Computed values

r²SCAN gives orthorhombic HfIrCu [Cmcm, #63] ((010) biaxial strain, ε = -0.8%) a lowest ω_opt(Γ) (< 0 if imaginary) of 86.95 cm⁻¹.
r²SCAN gives Cd4SSeTe2 [P-42m] (+2.25% shear strain between [001] and [100]) a lowest ω_opt(Γ) (< 0 if imaginary) of 39.41 cm⁻¹.